Task: estimate the rev-vdW-DF2//r2SCAN+rVV10 result for the reaction O-H* + MoCl5 → O-MoCl4* + HCl at a full inhibitor layer of benzoic acid (bound by PhCOOH + OH* → C7H5O2* + H2O; 4.5 per nm²) on a-Al₂O₃ (7.2 OH/nm²) (simulation cell cross-section 1.11 nm²) (remark: not checked against measurements; from a constrained structure, not a true saddle; one patch of a glass that a learned potential made; the slab has a lower form).
Answer: TS energy relative to separated reactants 4.35 eV, E_a from the adsorbed state 4.84 eV and transition-state destabilization by the inhibitor (positive if raised), inhibited minus uninhibited surface at their respective best sites 5.37 eV

Task: estimate the ωB97M-V//r2SCAN+rVV10 result for the reaction O-H* + HfCl4 → O-HfCl3* + HCl at a full inhibitor layer of methanethiol (bound by MeSH + OH* → CH3S* + H2O; 3.3 per nm²), less one molecule per cell, on a-HfO₂ (6.7 OH/nm²) (simulation cell cross-section 1.19 nm²) (remark: not checked against measurements; from a constrained structure, not a true saddle; one patch of a glass that a learned potential made).
Answer: TS energy relative to separated reactants -0.69 eV and transition-state destabilization by the inhibitor (positive if raised), inhibited minus uninhibited surface at their respective best sites 0.92 eV

Q: What does HSE06-D3(BJ)//r2SCAN+rVV10 give for the reaction [C6H5O3P]H* + Ru(EtCp)2 → [C6H5O3P]Ru(EtCp)* + EtCpH (Ru(EtCp)2 = bis(ethylcyclopentadienyl)ruthenium) at a full inhibitor layer of phenylphosphonic acid (bound by PhPO3H2 + OH* → PC6H6O3* + H2O; 3.4 per nm²) on a-SiO₂ (4.1 OH/nm²) (simulation cell cross-section 1.45 nm²) (remark: not checked against measurements; from a constrained structure, not a true saddle; one patch of a glass that a learned potential made; the slab has a lower form)?
A: The TS energy relative to separated reactants is 1.88 eV and the E_a from the adsorbed state is 2.64 eV.

Task: estimate the optB88-vdW//r2SCAN+rVV10 result for the reaction HfCp2Cl2 → Hf(C5H5)2Cl* + Cl* (HfCp2Cl2 = dichlorobis(cyclopentadienyl)hafnium) at a full inhibitor layer of aniline (bound by aniline → C6H6N* + ½ H2; 2.7 per nm²) on bare W(110) surface (simulation cell cross-section 1.48 nm²) (remark: not checked against measurements; the top may be a constrained point on the way into the layer).
Answer: TS energy relative to separated reactants -0.77 eV

Task: estimate the rev-vdW-DF2//r2SCAN+rVV10 result for the reaction Si(OH)(OtBu)3 → Si(OtBu)3* + OH* (Si(OH)(OtBu)3 = tris(tert-butoxy)(hydroxy)silane) at a full inhibitor layer of butanethiol (bound by BuSH → C4H9S* + ½ H2; 5.9 per nm²), less one molecule per cell, on bare Mo(110) surface (simulation cell cross-section 1.54 nm²) (remark: not checked against measurements; a structure isn't fully relaxed; a surface atom is drawn up, over an unknown barrier; from a constrained structure, not a true saddle).
Answer: TS energy relative to separated reactants 7.05 eV, E_a from the adsorbed state 7.74 eV and transition-state destabilization by the inhibitor (positive if raised), inhibited minus uninhibited surface at their respective best sites 8.63 eV

Q: What does optB88-vdW//r2SCAN+rVV10 give for the reaction HfCp(NMe2)3 → C11H22HfN3* + H* (by C-H scission, on the surface's metal atoms; HfCp(NMe2)3 = (cyclopentadienyl)tris(dimethylamido)hafnium) on Ru(0001) surface covered by a quarter monolayer of oxygen on hcp sites in a (2×2) pattern (simulation cell cross-section 1.01 nm²) (remark: r2SCAN+rVV10 missed its lab check on barriers; crowded by its periodic images)?
A: The TS energy relative to separated reactants is -1.53 eV.

Task: estimate the optB88-vdW//r2SCAN+rVV10 result for the reaction NiCp2 → Ni(C5H5)* + C5H5* (NiCp2 = bis(cyclopentadienyl)nickel) on clean TiN(100) (simulation cell cross-section 1.16 nm²) (remark: r2SCAN+rVV10 missed its lab check on barriers; from a constrained structure, not a true saddle).
Answer: TS energy relative to separated reactants -1.72 eV

Q: What does rev-vdW-DF2//r2SCAN+rVV10 give for the reaction MoF6 → MoF6* (in which the surface's Si-Ge bond parts) on Si0.5Ge0.5(100), with OH on each dimer's Si and H on its Ge, on alternate sides of the row (1.22 nm² cell) (remark: r2SCAN+rVV10 missed its lab check on barriers; a spin crossing wasn't calculated; its electronic state is in doubt; one random arrangement of the alloy; the path was followed in a higher electronic state)?
A: The TS energy relative to separated reactants is -0.17 eV.

Task: estimate the rev-vdW-DF2//r2SCAN+rVV10 result for the reaction O-H* + Hf(NMe2)4 → O-Hf(NMe2)3* + HNMe2 (Hf(NMe2)4 = tetrakis(dimethylamido)hafnium) at a full inhibitor layer of aniline (bound by aniline + OH* → C6H6N* + H2O; 4.9 per nm²) on hydroxylated wurtzite ZnO(0001), with 5.6 bridging OH per nm² (1.44 nm² cell) (remark: not checked against measurements; from a constrained structure, not a true saddle; the polar slab has an unscreened field).
Answer: TS energy relative to separated reactants 6.27 eV, E_a from the adsorbed state 6.86 eV and transition-state destabilization by the inhibitor (positive if raised), inhibited minus uninhibited surface at their respective best sites 8.77 eV

Task: estimate the optB88-vdW//r2SCAN+rVV10 result for the reaction [C4H9O3P]H* + Ru(EtCp)2 → [C4H9O3P]Ru(EtCp)* + EtCpH (Ru(EtCp)2 = bis(ethylcyclopentadienyl)ruthenium) at a full inhibitor layer of butylphosphonic acid (bound by BuPO3H2 → PC4H10O3* + H*; 2.8 per nm²) on w-CoO(0001) with a bridging OH density of 5.7 × 10¹⁴ cm⁻² (Co native oxide model) (simulation cell cross-section 1.40 nm²) (remark: not checked against measurements; an unconfirmed saddle; this method nearly closes the oxide's gap).
Answer: TS energy relative to separated reactants 0.49 eV and E_a from the adsorbed state 1.79 eV

Task: estimate the rev-vdW-DF2//r2SCAN+rVV10 result for the reaction HfCl4 → HfCl3* + Cl* at a full inhibitor layer of CF3C2H4SH (bound by CF3C2H4SH → C3H4SF3* + ½ H2; 6.1 per nm²) on bare Cu(111) (1.48 nm² cell) (remark: not checked against measurements; a higher saddle may lie on the way; a surface atom is drawn up, over an unknown barrier; an unconfirmed saddle).
Answer: TS energy relative to separated reactants 2.95 eV, E_a from the adsorbed state 3.25 eV and transition-state destabilization by the inhibitor (positive if raised), inhibited minus uninhibited surface at their respective best sites 3.59 eV

Task: estimate the ωB97M-V//r2SCAN+rVV10 result for the reaction Ru(PhEt)(Et-chd·H)* + H2 → RuH(PhEt)(Et-chd·H)* + H* (with that H on an atom that held the fragment) on hydroxylated monoclinic ZrO2(-111), with 4.5 bridging OH per nm², carrying the product of O-H* + Ru(PhEt)(Et-chd) → O-Ru(PhEt)(Et-chd·H)* (simulation cell cross-section 1.33 nm²) (remark: not checked against measurements; a higher saddle may lie on the way; a lower path may exist; an unconfirmed saddle; the reference surface relaxed to a lower form; the surface rearranged as it relaxed).
Answer: TS energy relative to separated reactants 1.08 eV